First-principles data

We ran r2SCAN meta-GGA on an In atom (neighbours O at 2.08, 2.13 and 2.26 Å; H at 1.69 Å; nearest metal Ga at 3.37 Å; 1.69 Å from the defect) at an O vacancy holding one H (charge -1; as H on metal; the missing O was bonded to 2 In and 1 Zn; nearest metals Zn at 1.7 Å, In at 1.7 Å, In at 2.3 Å, Zn at 3.2 Å and In at 3.3 Å) in amorphous InGaZnO4 of low density (5.53 g/cm³) (remark: not checked against measurements; a learned potential made the glass; metals trap two of the electrons, and in HSE06 such forms are almost never as stable as charge +1; without the cell's charged background, about 0.2 eV higher per unit of positive charge; with the core hole its sign may differ) and found that its initial-state ΔBE(In 1s) vs. the In mean in the defect-free film is 0.27 eV and its initial-state indium 1s core-electron binding energy minus that of the same atom without the defect is -0.43 eV. We ran r2SCAN meta-GGA on an In atom (bonded to 6 O; 3.53 Å from the defect) at interstitial H (charge +1; as a hydroxyl; nearest metals In at 2.6 Å, In at 2.6 Å, In at 2.8 Å, In at 2.8 Å and In at 3.5 Å) in In2O3 in the amorphous state (remark: not checked against measurements; a learned potential made the glass; without the cell's charged background, about 0.2 eV higher per unit of positive charge; with the core hole its sign may differ) and found that its initial-state ΔBE(In 1s) vs. the In mean in the defect-free film is -0.04 eV and its initial-state indium 1s core-electron binding energy minus that of the same atom without the defect is -0.04 eV. We ran r2SCAN meta-GGA on an In atom (bonded to 5 O; 3.75 Å from the defect) at an O vacancy holding one H (charge -1; as H on metal; the missing O was bonded to 1 In, 2 Ga and 1 Zn; nearest metals Ga at 1.3 Å, In at 1.7 Å, Zn at 2.7 Å, Ga at 3.1 Å and Zn at 3.3 Å) in amorphous In-Ga-Zn oxide (In:Ga:Zn = 2:1:3) (remark: not checked against measurements; a learned potential made the glass; metals trap two of the electrons, and in HSE06 such forms are almost never as stable as charge +1; without the cell's charged background, about 0.2 eV higher per unit of positive charge; with the core hole its sign may differ) and found that its initial-state ΔBE(In 1s) vs. the In mean in the defect-free film is -0.08 eV and its initial-state indium 1s core-electron binding energy minus that of the same atom without the defect is -0.39 eV. We ran r2SCAN meta-GGA on an In atom (bonded to 5 O; 3.92 Å from the defect) at an O vacancy holding one H (charge +1; as H on metal; the missing O was bonded to 3 In and 1 Ga; nearest metals Ga at 1.7 Å, In at 2.2 Å, In at 2.5 Å, Ga at 3.3 Å and In at 3.4 Å) in amorphous InGaO_x (In/Ga = 3/1) (remark: not checked against measurements; a learned potential made the glass; without the cell's charged background, about 0.2 eV higher per unit of positive charge; with the core hole its sign may differ) and found that its initial-state ΔBE(In 1s) vs. the In mean in the defect-free film is 0.33 eV and its initial-state indium 1s core-electron binding energy minus that of the same atom without the defect is 0.16 eV. When an In atom (bonded to 5 O; 3.94 Å from the defect) at an O vacancy (charge +2; the missing O was bonded to 1 In, 1 Ga and 2 Zn; nearest metals Zn at 1.9 Å, In at 2.4 Å, Zn at 2.8 Å, Ga at 2.8 Å and Ga at 3.6 Å) in amorphous indium gallium zinc oxide with an atomic ratio of In:Ga:Zn = 2:1:1 is calculated with r2SCAN meta-GGA (remark: not checked against measurements; a learned potential made the glass; includes a lasting rearrangement of the glass; without the cell's charged background, about 0.2 eV higher per unit of positive charge; with the core hole its sign may differ), the initial-state ΔBE(In 1s) vs. the In mean in the defect-free film is 0.53 eV and the initial-state indium 1s core-electron binding energy minus that of the same atom without the defect is 0.45 eV. We ran r2SCAN meta-GGA on an In atom (bonded to 6 O; 3.97 Å from the defect) at interstitial H (charge +1; as a hydroxyl; nearest metals In at 2.5 Å, Zn at 2.6 Å, In at 2.8 Å, In at 2.8 Å and Zn at 2.8 Å) in amorphous indium gallium zinc oxide with an atomic ratio of In:Ga:Zn = 3:1:1 (remark: not checked against measurements; a learned potential made the glass; includes a lasting rearrangement of the glass; without the cell's charged background, about 0.2 eV higher per unit of positive charge; with the core hole its sign may differ) and found that its initial-state ΔBE(In 1s) vs. the In mean in the defect-free film is -0.04 eV and its initial-state indium 1s core-electron binding energy minus that of the same atom without the defect is -0.13 eV.